We ran HSE06@PBE on CdZnSeTe(112̄0) [R3m, rhombohedral] (t_film = 6.6 Å) and found that its EA is 3.7 eV.

When 3C-SiC(110) (H-capped slab of thickness 6.2 Å) is calculated with PBEsol, the EA is 2.8 eV.

We ran PBEsol on SnSiO₄(110) [C222₁, orthorhombic] (t_film = 5.1 Å) and found that its EA is 5.6 eV.

We ran PBE on In2GaSb2As [Cm] and found that its shortest interatomic distance d_min is 2.495 Å.

When a neutral In-on-Al antisite (site 1 of 2) in InAl2N3 [Cmc21] (24-atom cell, from the pure elements) is calculated with PBE+D4 (remark: doubtful: it includes the strain energy of another functional's geometry), the formation energy E_f is 3.6 eV.

We ran PBE on ScVC₂ [R3̄m, rhombohedral] and found that its average DOS within approximately ±0.4 eV of the Fermi level is 0.258 states/eV per atom.

When InB3N2P2 [P21/m] is calculated with PBE+D3(BJ), the ΔEf is 0.0 eV per atom.

When substitutional Ru on the Fe site (RuFe) (site 2 of 2) in hexagonal Laves phase TaFe₂ (x_Ru = 12.5%) is calculated with PBE, the average DOS within approximately ±0.4 eV of the Fermi level is 1.175 states/eV per atom, the degree of spin polarisation around EF is -10.13 %, the net spin magnetization integrated over the cell is 7.859 Bohr magnetons and the maximum site-projected spin moment is 1.374 Bohr magnetons.